Ir4Al5Mg3K3O24 (P312, no. 149) | r2SCAN+rVV10 | crystal density 4.35 g/cm^3 | E_coh 5.19 eV per atom
Fe4PS3 (P4mm, no. 99) | DFT-r2SCAN | magnetic moment 0.0 μB/atom
Ru2P2Se (P21/c) | r2SCAN+rVV10 | magnetic moment 0.0 μB/atom
AlTiSc2 (Pbcm, no. 57) | DFT-r2SCAN | theoretical energy gap 0.0 eV
Pt2CoMg (P4/mmm, no. 123) | DFT-PBEsol | crystal density 13.88 g/cm^3 | energy relative to the most stable decomposition products 96 meV per atom | total density of states (TDOS) at E_F 0.72 per eV per atom
AlTlPm2Li4 (R-3m, no. 166), (01-12) face | DFT-r2SCAN | specific surface energy 1.0 J/m^2
Ba4P2S (I-42d) | r2SCAN+rVV10 | magnetic moment 0.0 μB/atom
RbFeO2 (Pna21), (210) surface | r2SCAN+U | specific surface energy 0.9 J/m^2
La5Ge8 (Fdd2) | DFT-HSE06 | crystal density 6.41 g/cm^3 | energy relative to the most stable decomposition products -6 meV per atom
AlMn3NaO8 (R-3m, no. 166) | DFT-HSE06 | theoretical smallest direct gap 4.25 eV | crystal density 3.60 g/cm^3 | energy relative to the most stable decomposition products 11 meV per atom
PdCo4S5 (I-4, no. 82) | DFT-PBEsol | ΔE_f -0.4 eV per atom
Cu5GaO3S (Pca21) | r2SCAN+rVV10 | magnetic moment 0.0 μB/atom